Formula, Space group, System, Method, Result
FeCo5Al4, -, "(110) film, about 8 Å thick, with Sn for the outermost Al", r2SCAN meta-GGA, net magnetic moment 0.58 μB per atom
CdO6Sb2, P-31m, "neutral antimony vacancy defect (Vac(Sb)), simulation box of 27 atoms", DFT (PBEsol), net spin moment of the cell 5.001 μB; largest spin moment on one atom 0.594 μB